Formula  System  Method  Remark  Result
loss of a C atom from CCCC* to the Si-terminated TaSi$_{2}$(10$\bar{1}$2) surface, leaving CCC* + C*  -  RPBE//rev-vdW-DF2  the surface itself rearranges  E$_{TS}$ − E$_{IS}$, with the adsorbed reactant as initial state 1.70 eV
CoSi(100) slab with Co/Si termination and a CH$_{3}$ adsorbate layer  1.17 nm² cell  rev-vdW-DF2  -  work function Φ at 0.9 nm⁻² 4.56 eV; mean net charge per adsorbate from Bader analysis, coverage 0.9 per nm² -0.63 e; work function Φ at 3.4 nm⁻² 4.15 eV; mean net charge per adsorbate from Bader analysis, coverage 3.4 per nm² -0.65 e; work function Φ at 5.1 nm⁻² 3.96 eV; mean net charge per adsorbate from Bader analysis, coverage 5.1 per nm² -0.66 e